DFT results

- CdPbC4N4S4 [C2]: optB88-vdW (remark: doubtful: it includes the strain energy of another functional's geometry) formation energy per atom 0.01 eV per atom